Calculated properties

compound & case & method & remark & result \\
\hline
adsorbed SiH3Cl on the mixed Ru/Si-terminated (110) surface of CsCl-type RuSi with a precoverage of 14.4 Si atoms per nm² & 0.97 nm² cell & RPBE//rev-vdW-DF2 & the same calculation in rev-vdW-DF2 missed its lab check on clean surfaces & adsorption energy (negative if bound) 0.14 eV \\
MoOI2 adsorbed on Mo/Si-terminated tetragonal MoSi2(110) & - & rev-vdW-DF2 & this method missed its lab check & adsorption energy (negative if bound) -5.31 eV; formation energy (against Mo(s), HI(g), H2O(g) and H2(g)) -4.35 eV \\
Ir(MeCp)(cod) adsorbed on Ir(111) precovered with 7.4 O per nm² & 1.61 nm² cell, cod: 1,5-cyclooctadiene & rev-vdW-DF2 & this method missed its lab check on clean surfaces; includes a transfer of charge that depends on the cell, and is probably overstated & adsorption energy (negative if bound) -1.27 eV \\
W(NtBu)2(NMe2)2 adsorbed on W(110), with half a layer of O in threefold hollows (2×1) & coverage 0.59 per nm², intact & rev-vdW-DF2 & not checked against measurements & adsorption energy (negative if bound) -1.68 eV \\
N2O/Ru(0001) precovered with tmm at a density of 2.9 nm⁻² & 1.02 nm² cell, tmm: trimethylenemethane & r2SCAN+rVV10//rev-vdW-DF2 & the same calculation in rev-vdW-DF2 missed its lab check on clean surfaces & adsorption energy (negative if bound) -1.31 eV \\
Si2Cl6 adsorbed on Si-terminated NbSi2(10-12) precovered with 3.3 N(CH3)2 per nm² & 1.53 nm² cell & rev-vdW-DF2 & this method missed its lab check on clean surfaces; an adsorbed state may be short-lived & adsorption energy (negative if bound) -0.60 eV; change in adsorption energy from the clean surface (positive if weaker) -0.08 eV \\
Si2Cl6 adsorbed on fluorinated bixbyite In2O3(111), with 3.4 bridging F per nm² & coverage 0.56 per nm², intact & HSE06-D3//r2SCAN+rVV10 & not checked against measurements; at best metastable, as a reacted form is lower in r2SCAN+rVV10; a bond of the surface opens & adsorption energy (negative if bound) -1.61 eV \\
EtSH adsorbed on α-cristobalite SiO2(101) with 4.9 OCH3 per nm² & coverage 0.61 per nm², intact & HSE06-D3//r2SCAN+rVV10 & not checked against measurements; distant slab atoms move, so it may depend on the cell's size; at best metastable, as a reacted form is lower in r2SCAN+rVV10 & adsorption energy (negative if bound) -0.44 eV \\
Ti(OiPr)4 adsorbed on fluorinated rutile TiO2(110), with 5.2 terminal F and 5.2 bridging F per nm² & coverage 0.65 per nm², intact & RPBE-D3//r2SCAN+rVV10 & not checked against measurements; partly dissociated, with a bond stretched by over 18%; depends on the slab's thickness; the surface is metastable, as it has a lower form; at best metastable, as a reacted form is lower in r2SCAN+rVV10 & adsorption energy (negative if bound) -0.71 eV \\
Sc(MeCp)3 adsorbed on Sc/Si-terminated ScSi(010) (axes c < a < b) & - & RPBE//rev-vdW-DF2 & the same calculation in rev-vdW-DF2 missed its lab check; an adsorbed state has a lower form, perhaps behind a barrier & adsorption energy (negative if bound) 0.00 eV; formation energy (against Sc(s), CH4(g) and H2(g)) 19.22 eV \\
SiMe3(NMe2) adsorbed on amorphous Si3N4 with 4.3 F and 4.3 NH per nm² & coverage 0.86 per nm², intact & HSE06-D3//r2SCAN+rVV10 & not checked against measurements; one small patch, and a learned potential made the glass; the surface is metastable, as it has a lower form & adsorption energy (negative if bound) -0.85 eV \\
Rh(EtCp)(chd) adsorbed on Rh(111) precovered with 5.7 NH per nm² & 1.57 nm² cell, chd: 1,3-cyclohexadiene & optB88-vdW//rev-vdW-DF2 & the same calculation in rev-vdW-DF2 missed its lab check on clean surfaces & adsorption energy (negative if bound) -1.22 eV \\
Cl2 on clean GaAs(110) & coverage 0.74 per nm², intact & HSE06-D3//r2SCAN+rVV10 & the same calculation in r2SCAN+rVV10 missed its lab check; at best metastable, as a reacted form is lower in r2SCAN+rVV10 & adsorption energy (negative if bound) -0.52 eV \\
WF6 adsorption complex on hydroxylated α-Al2O3(0001) (5.1 terminal OH/nm², 5.1 bridging OH/nm²) & coverage 0.73 per nm², intact & rev-vdW-DF2//r2SCAN+rVV10 & not checked against measurements; at best metastable, as a reacted form is lower in r2SCAN+rVV10 & adsorption energy (negative if bound) -0.80 eV \\
ZrCl4 on clean IrO2(110) & coverage 0.83 per nm², intact & rev-vdW-DF2 & the same calculation in r2SCAN+rVV10 missed its lab check; partly dissociated, with a bond stretched by over 18%; the thin slab distorts; at best metastable, as a reacted form is lower in r2SCAN+rVV10 & adsorption energy (negative if bound) -3.99 eV \\
SiH3(NMe2) adsorbed on fluorinated monoclinic ZrO2(001), with 7.5 bridging F per nm² & coverage 0.93 per nm², intact & HSE06-D3//r2SCAN+rVV10 & not checked against measurements & adsorption energy (negative if bound) -1.30 eV \\